Computed values

orthorhombic RbMoF6 (space group Immm, #71) by r2SCAN+U -> Js 0.056 T
C24H22O4 (space group P-1) by r2SCAN+rVV10 -> stiffness matrix element C45 2.3 GPa, stiffness matrix element C46 6.8 GPa, stiffness matrix element C56 -1.5 GPa